Crystal  Case  Theory  Remark  Result
amorphous Si–B–O–N (21.5 at.% Si, 16.2 at.% B, 52.3 at.% O and 10 at.% N)  -  r²SCAN+rVV10  a learned potential made the glass  gravimetric density 2.206 g/cc; Young's modulus E 66.818 GPa; mean cationic coordination number ⟨CN⟩ 3.547; average bond length 1.554 Å; per-atom formation energy -2.438 eV/atom
amorphous Si9Se91  -  r²SCAN+rVV10  a learned potential made the glass; this method failed its lab check; its conductivities tend to be low  κ_AF at 100 K 0.123 W/(m·K); κ_AF at 150 K 0.129 W/(m·K); κ_AF at 200 K 0.131 W/(m·K); κ_AF at 250 K 0.132 W/(m·K); κ_AF at 400 K 0.134 W/(m·K); κ_AF at 500 K 0.134 W/(m·K)
amorphous InGeSbSe (atomic ratio In:Ge:Sb:Se = 19:13:19:49)  -  r²SCAN+rVV10  a learned potential made the glass; this method failed its lab check; its conductivities tend to be low  κ at 300 K in the Allen-Feldman model 0.182 W/(m·K); thermal diffusivity coefficient at 300 K 0.131 mm²/s
amorphous Fe67P18Si10Ni5  -  r2SCAN meta-GGA  a learned potential made the glass  harmonic specific heat at 500 K 0.491 kJ/(kg K); harmonic specific heat at 600 K 0.497 kJ/(kg K)
amorphous GeO2  interstitial F, mean over sites  HSE06 hybrid DFT  this method missed its lab check; a learned potential made the glass  vertical transition level (0 → -1) relative to the valence band maximum 4.23 eV; vertical (Franck–Condon) 0 → -1 transition level below the CBM 0.99 eV
amorphous Nb4.8Ta1.6Te25.8O67.7  -  r²SCAN with HSE06's shift  a learned potential made the glass  theoretical Tauc bandgap E_g 3.419 eV; index of refraction at 633 nm 2.213
amorphous Al2O3  Au(Al) defect  HSE06 hybrid DFT  this method missed its lab check; a learned potential made the glass; only 3 of 6 sites gave a value  standard deviation of the vertical +1 → 0 trap level above the valence band edge, taken over sites 0.31 eV
amorphous NiWB (atomic ratio Ni:W:B = 50:15:35)  -  r2SCAN meta-GGA  a learned potential made the glass; this method failed its lab check  total thermal conductivity κ_tot at 100 K 1.88 W/(m·K); total thermal conductivity κ_tot at 150 K 2.69 W/(m·K); total thermal conductivity κ_tot at 200 K 3.45 W/(m·K); total thermal conductivity κ_tot at 250 K 4.19 W/(m·K); total thermal conductivity κ_tot at 400 K 6.36 W/(m·K); total thermal conductivity κ_tot at 500 K 7.82 W/(m·K)
amorphous SiC:H (32 at.% Si, 38 at.% C and 30 at.% H, ρ = 2.002 g/cm³)  -  r²SCAN+rVV10  a learned potential made the glass  harmonic specific heat at 100 K 0.198 kJ/(kg K); harmonic specific heat at 150 K 0.380 kJ/(kg K); harmonic specific heat at 200 K 0.560 kJ/(kg K); harmonic specific heat at 250 K 0.726 kJ/(kg K); harmonic specific heat at 300 K 0.869 kJ/(kg K); harmonic specific heat at 400 K 1.09 kJ/(kg K)
amorphous SbTe (atomic ratio Sb:Te = 37:63)  -  r²SCAN with HSE06's shift  a learned potential made the glass  index of refraction at 1550 nm 5.182
amorphous GeTeSeS (atomic ratio Ge:Te:Se:S = 28:45:10:17)  -  r²SCAN+rVV10  a learned potential made the glass; this method failed its lab check; its conductivities tend to be low  κ_AF at 600 K 0.129 W/(m·K)
amorphous Hf21.9Ta6.5Si3.9O67.7  -  r2SCAN meta-GGA  a learned potential made the glass  static k value 14.932